{"compound": "orthorhombic ordered Zr2.5Ti0.5N", "space_group": "Pmma, No. 51", "system": "treated as non-magnetic", "method": "r²SCAN", "V/N [Å³/atom]": 17.4}
{"compound": "Zr2RuO6", "space_group": "Pca21", "method": "r²SCAN", "V/N [Å³/atom]": 11.2}